First-principles data

Task: estimate the DFT-LDA result for ordered InSb₀.₇₅P₀.₂₅ (space group #215) (ε_[110] = +1.5%, uniaxial).
Answer: lowest q = 0 optical phonon frequency ν_opt (minus sign if imaginary) 41.42 cm⁻¹

Q: What does DFT (PBE) give for ordered Ta₀.₅Nb₀.₅Ru (space group #123) ((001) plane strained biaxially by -1.2%)?
A: The lowest q = 0 optical phonon frequency ν_opt (minus sign if imaginary) is 105.0 cm⁻¹.

Q: What does optB88-vdW give for CdI2-type HfSe₂ ((0001) plane strained biaxially by -1.5%)?
A: The lowest q = 0 optical phonon frequency ν_opt (minus sign if imaginary) is 89.57 cm⁻¹.

Q: What does MACE-MPA-0 (machine-learned potential) give for PtMo (space group #123)?
A: The lowest q = 0 optical phonon frequency ν_opt (minus sign if imaginary) is 117.2 cm⁻¹.